DFT results

Compound, Symmetry, System, Theory, DOS near EF (about ±0.4 eV) [states/eV per atom], E_strain [meV atom⁻¹], Uniaxial stress σ (positive in tension) [GPa]
WTa7C6Si2, Cm, under uniaxial strain of +1.6% in the [001] direction, DFT-PBE, 0.394, 1.644, 2.420